Task: estimate the r2SCAN result for Ba6Hf5TiO18 in P-3m1.
Answer: magnetic moment per atom 0.00 μB/atom